{"formula": "interstitial O segregated to the (112)[1-10] STGB of C11b-structured WSi2", "case": "interstitial site of lowest energy, 1 impurity atom per 0.82 nm²", "xc": "r2SCAN", "remark": "not checked against measurements", "E_seg relative to a bulk WSi2 interstitial site (negative = bound) [eV]": -2.02}